r2SCAN run on Al at the metal/ceramic-type coincidence boundary joining Ir(111) to the Si-terminated (111) face of 3C-SiC, on the most loosely packed Ir site, 0.77 nm²/solute, 4:3 matched surface cells, rotated 30°, SiC strained by 1.9%/1.9% (remark: not checked against measurements; an idealized interface, with no sites tried inside the SiC) finished: ΔE_seg (bulk Ir substitutional reference, negative = exothermic segregation) = -0.30 eV
PBEsol run on Th at the Ir(111)/Ti(0001) coincidence interface, 1 solute per 1.02 nm², 16:13 surface unit cell match, twist angle 13.9°, Ti strain 2.7% and 2.7% (remark: not checked against measurements; an idealized interface, with no sites tried inside the Ti; the interface's composition is only metastable; a lower structure may exist) finished: solute segregation energy to the lowest-energy site from a substitutional site in bulk Ir (negative if bound) = -0.93 eV
r2SCAN run on O at the Σ5 (001) twist grain boundary in fcc Ir, substituting on the most open Ir site, one solute atom per 0.74 nm² (remark: this method missed its lab check; the solute relaxes over 1 Å off that site) finished: ΔE_seg (bulk Ir substitutional reference, negative = exothermic segregation) = -0.63 eV
PBEsol run on P segregant at the N-terminated Ir(111)/TiN(111) coincidence interface, one solute atom per 1.02 nm², with TiN strained 0.8% and 0.8% to fit a 16:13 surface-cell match at 13.9° rotation (remark: not checked against measurements; an idealized interface, with no sites tried inside the TiN) finished: solute segregation energy to the lowest-energy site from a substitutional site in bulk Ir (negative if bound) = -2.45 eV
r2SCAN run on titanium at the coincidence-lattice interface of iridium (111) with the (0001) face of β-phase Si₃N₄, on the most loosely packed Ir site, 1.60 nm²/solute, 25:3 matched surface cells, rotated 30°, Si₃N₄ strained by 3.2%/3.2% (remark: not checked against measurements; an idealized interface, with no sites tried inside the Si3N4) finished: ΔE_seg (bulk Ir substitutional reference, negative = exothermic segregation) = -0.15 eV
r2SCAN run on Cl at the Ir/TaN coincidence phase boundary, (111) plane of Ir against the Ta-terminated (0001) plane of WC-type TaN, solute replacing the most compressed Ir atom, one per 1.02 nm², 16:13 surface-cell coincidence, 13.9° rotation, strain on TaN 2.7% and 2.7% (remark: not checked against measurements; an idealized interface, with no sites tried inside the TaN) finished: ΔE_seg (bulk Ir substitutional reference, negative = exothermic segregation) = -0.72 eV
r2SCAN run on Cl at the Ir(111)/α-quartz SiO₂(0001) coincidence interface with O-terminated SiO₂, one solute atom per 0.83 nm², with SiO₂ strained -0.4% and -0.4% to fit a 13:4 surface-cell match at 13.9° rotation (remark: not checked against measurements; an idealized interface, with no sites tried inside the SiO2; the partner has distorted) finished: solute segregation energy to the lowest-energy site from a substitutional site in bulk Ir (negative if bound) = -4.38 eV
r2SCAN run on fluorine at the coincidence-lattice interface of iridium (111) with the aluminum-terminated (0001) face of α-phase Al₂O₃, most favourable interstitial site, a single solute atom per 0.77 nm², 3:1 in-plane cell ratio, misoriented by 30°, Al₂O₃ strained -1.1%/-1.1% (remark: not checked against measurements; an idealized interface, with no sites tried inside the Al2O3; the cell's two interfaces act on each other across the thin layer) finished: ΔE_seg (bulk Ir substitutional reference, negative = exothermic segregation) = -1.43 eV